First-principles data

Calculations on ZB AlN containing 4.17% gallium and 4.17% gadolinium (cation basis) (fully relaxed, single Al$_{44}$Ga$_2$Gd$_2$N$_{48}$ SQS) with r2SCAN+rVV10 (remark: not checked against measurements) yield a relative energy with respect to the wurtzite phase of 49.1 meV per formula unit.
With rev-vdW-DF2, we obtain for a 4-atom Re cluster adsorbed on Si(111) whose top Si atoms each carry one CH$_3$ (most stable structure located, not reacted with the substrate) (remark: the same calculation in r2SCAN+rVV10 missed its lab check; may include a change of the surface itself) an E$_{form}$ per atom (vs. bulk metal) of 4.45 eV and a cluster binding energy per atom with respect to atoms in vacuum (> 0 if bound) of 3.64 eV.
With G0W0@ωB97X-D3(BJ)//ωB97X-D3(BJ), we obtain for gaseous SbFBr2 (name: dibromofluoroantimony) (remark: not checked against measurements) an ionization energy of occupied level 8, counted from the highest, degenerate levels grouped of 15.2 eV, an ionization energy of occupied level 9, counted from the highest, degenerate levels grouped of 18.8 eV, an ionization energy of occupied level 10, counted from the highest, degenerate levels grouped of 24.3 eV, an ionization energy of occupied level 11, counted from the highest, degenerate levels grouped of 24.9 eV and an ionization energy of occupied level 12, counted from the highest, degenerate levels grouped of 36.0 eV.
Calculations on a 5-atom Bi cluster on bare rutile TiO2(110) (lowest heaped or upright form) with r2SCAN+rVV10 (remark: depends on the slab's thickness) yield a d$_{min}$(Bi-Bi) in the cluster of 2.95 Å, a shortest distance to a surface O atom of 2.69 Å, a Bader net charge on the supported cluster (positive = electron-deficient) of 0.96 e, a Σm_Hirshfeld over the cluster atoms (spin only) of 0.0 Bohr magnetons and an energy to detach the cluster from the support with its shape held frozen (positive if bound) of 2.51 eV.
Calculations on an O atom (bonded to 4 Zn; 2.90 Å from the defect) at an O vacancy holding two H (charge 0; as two H on metals; the missing O was bonded to 1 Ga and 3 Zn; nearest metals Zn at 2.0 Å, Ga at 2.2 Å, Zn at 2.3 Å, Zn at 2.3 Å and Ga at 3.3 Å) in amorphous GaZnO_x (Ga/Zn = 1/2) with r²SCAN (remark: not checked against measurements; a learned potential made the glass; with the core hole its sign may differ) yield an initial-state O 1s binding energy relative to the average for oxygen in the defect-free film of -0.12 eV and an O 1s BE shift (initial state only, same atom, defective minus pristine) of 0.01 eV.
With rev-vdW-DF2, we obtain for the reaction AlH2F* → AlH2* + F* on Al/Ru-terminated RuAl(110) (remark: this method puts whole depositions too far uphill) a reaction energy at infinite separation of the adsorbed species of 1.52 eV.
Calculations on breakdown of CCHCHCHCO already adsorbed on rhodium (100) into CHCHCHC* and CO* with optB88-vdW//rev-vdW-DF2 (remark: the same calculation in rev-vdW-DF2 missed its lab check) yield a forward activation barrier from the adsorbed reactant of 0.38 eV.
Calculations on the AlTi$_2$C(10$\bar{1}$0) surface (space group P6$_3$/mmc) (MAX-phase structure, 15.9 Å slab, relaxed in the 1×1 cell, a corrugated cut whose sides interlock by 0.88 Å, with Al outermost on both sides) with r²SCAN (remark: r2SCAN probably overstates the clean faces' magnetism) yield a vacuum work function of 4.06 eV.
Calculations on VAl3 (space group I4/mmm) (D022 structure, in shear on (001) along [010], other stresses relaxed) with r²SCAN yield a V-Al bond length (most elongated bond of this type) under a shear strain of 17.5% of 3.135 Å and a V-Al bond length (most elongated bond of this type) under a shear strain of 21% of 3.224 Å.
With HSE06, we obtain for Sb on Si's site near the interface of Si4O5N2 on Si(001) (1.2 Å into the amorphous Si4O5N2 from interface 2, at a site bonded to 1 N + 3 O) (remark: one site in one model; not converged with the cell's size; this method missed its lab check) a defect effective U parameter centered on charge state 0 of 0.17 eV.
Calculations on Al(CH$_3$)$_2$Cl on Al/Co-terminated CoAl(110) with 6.6 preadsorbed Cl atoms/nm² (A = 0.91 nm²) with rev-vdW-DF2 (remark: an adsorbed state may be short-lived) yield a q$_{Bader}$(ads) of -0.02 e, a work-function difference between the surface with and without the adsorbate of -0.27 eV and a highest harmonic vibrational frequency of the adsorbate of 3054 cm^-1.
Calculations on AlN (wurtzite), Sr content 25% and Ge content 25% of cation sites (fully relaxed, single Al$_{24}$Sr$_{12}$Ge$_{12}$N$_{48}$ SQS) with LDA yield a longitudinal acoustic velocity along c (open circuit) of 7.51 km/s.